Calculated properties

With r²SCAN+rVV10, we obtain for the rubidium aluminum arsenide Rb6AlAs3 (P21/m) a conduction-band effective mass along the bc-plane normal of 0.19 m0, an electron effective mass along the c axis of 0.22 m0 and a conduction-band effective mass along b of 0.35 m0.

Calculations on intermetallic YZnSn2 (P4/nmm) with r2SCAN yield a shortest Zn–Sn bond length of 2.79 Å, a NN Sn–Sn separation of 3.06 Å and a shortest Y–Sn bond length of 3.15 Å.

With r2SCAN, we obtain for intermetallic YHf2Sn (Cmcm) a calculated E_g^SOC of 0.00 eV.

Calculations on the francium zinc chromium fluoride FrZnCrF6 (Imma) with r²SCAN+U yield an energy above hull (E_hull) of 0.0 meV/atom, a ρ of 5.37 g/cm³ and a formation enthalpy with spin-orbit coupling of -2.964 eV/atom.

With r2SCAN, we obtain for intermetallic Y2Pd3CuSn4 (P-4m2) an E_form of -0.65 eV/atom.

Calculations on the cesium calcium cadmium bromide Cs3CaCd2Br9 (P-3m1) with r²SCAN+rVV10 yield a Bader volume averaged over Cs sites of 39.8 Å³, a Bader volume averaged over Ca sites of 13.2 Å³, a Bader volume averaged over Cd sites of 16.4 Å³ and a Bader volume averaged over Br sites of 38.5 Å³.

With HSE06, we obtain for RbCsGeO2S (C2/m) a calculated VBM–CBM gap of 4.10 eV.

Calculations on C8H4FN3O3 (P-1) with r²SCAN+rVV10 yield an effective mass of electrons of 6.60 m0.